WC gives the YHfP2 (11-20) surface (R-3m) (7.6 Å thick film) a computed band gap of 0.00 eV.
LDA predicts that substitutional Cl on the Se site (Cl_Se) in CaLa2Se4 (I-42d) (site fraction 1/16) has a computed widest gap near the Fermi level of 1.509 eV and a computed gap between filled and empty levels of 0.000 eV.
LDA predicts that substitutional Zn on the Ga site (Zn_Ga) in TlGaF6 (R-3) (site fraction 1/4) has a net spin moment of the cell of 0.996 μB and a largest spin moment on one atom of 0.215 μB.
PBEsol+D3(BJ) gives BeCdSn2As4 (I-42m) a computed gap between filled and empty levels of 0.000 eV.
HSE06 gives Br substituting for Se (site 2 of 4) in AgBSe2 (P1) (1 in 16) a computed widest gap near the Fermi level of 1.077 eV and a computed gap between filled and empty levels of 0.000 eV.
BEEF-vdW gives a neutral Y-on-Zn antisite (14-fold site) in MgY3Zn4 (R-3m) (32-atom cell, from the pure elements) (remark: doubtful: it includes the strain energy of another functional's geometry) a formation energy of 2.02 eV.
HSE06+BSE predicts that NaAg3Al2B2S8 (C2) has a reflectance at 589 nm of 20.02 % and a refractive index at 589 nm of 2.620.
r2SCAN gives the TiVGe (001) surface (Pnma) (4.0 Å thick film) a density of states within about 0.2 eV of the Fermi level of 1.311 states/eV per atom.
r2SCAN+rVV10 predicts that substitutional Mo on the Nb site (Mo_Nb) in PtNb2Te6 (C2/m) (site fraction 1/10) has a lattice constant a of 13.73 Å, a lattice constant b of 3.572 Å, a lattice constant c of 11.24 Å, a mean distance from the doped site to its 7 nearest neighbours of 2.797 Å and a change in volume per atom of -0.490 %.
HSE06 gives a neutral K vacancy (V_K) (6-fold site) in K3CrH6 (Fm-3m) (40-atom simulation cell, with respect to the elemental phases) (remark: doubtful: it includes the strain energy of another functional's geometry) a formation energy of 2.87 eV.
r2SCAN+rVV10 predicts that a sheet of CrSCl (P3m1) (2 layers thick) has a cleavage energy of 0.31 J/m2.
HSE06 gives neutral Hg on the Si site (Hg_Si) in Li2HgSiSe4 (I-42m) (periodic cell with 32 atoms) a computed widest gap near the Fermi level of 1.694 eV and a computed gap between filled and empty levels of 0.000 eV.